{"compound": "KSr2IrH8", "space_group": "P-3m1, no. 164", "method": "HSE06", "computed direct band gap [eV]": 3.98, "computed band-gap energy (incl. SOC) [eV]": 2.91, "computed SOC-corrected minimum direct gap [eV]": 4.00}
{"compound": "Li5FeSi2O8", "space_group": "C2", "method": "HSE06", "computed direct band gap [eV]": 4.02}
{"compound": "BiGa2RuO8", "space_group": "Cmmm, no. 65", "method": "HSE06", "computed direct band gap [eV]": 1.44}
{"compound": "LiCuNb2O6", "space_group": "R3", "method": "HSE06", "computed direct band gap [eV]": 2.42, "computed band-gap energy (incl. SOC) [eV]": 2.35}
{"compound": "V4O9", "space_group": "C2/m, no. 12", "method": "HSE06", "computed direct band gap [eV]": 2.50}
{"compound": "CsCdP3O9", "space_group": "Pnma, no. 62", "method": "r²SCAN", "computed direct band gap [eV]": 5.42}
{"compound": "Y6CoCl10", "space_group": "P-1, no. 2", "method": "r²SCAN+rVV10", "computed direct band gap [eV]": 0.40}
{"compound": "Bi2InGaO6", "space_group": "P21/c, no. 14", "method": "HSE06", "computed direct band gap [eV]": 4.06, "computed band-gap energy (incl. SOC) [eV]": 3.47, "computed SOC-corrected minimum direct gap [eV]": 3.54}
{"compound": "TlCaBiF6", "space_group": "P-31c, no. 163", "method": "r²SCAN", "computed direct band gap [eV]": 5.00, "computed band-gap energy (incl. SOC) [eV]": 3.97}
{"compound": "C3H3KN10O2", "space_group": "P-1, no. 2", "method": "HSE06", "computed direct band gap [eV]": 4.24, "computed band-gap energy (incl. SOC) [eV]": 4.11}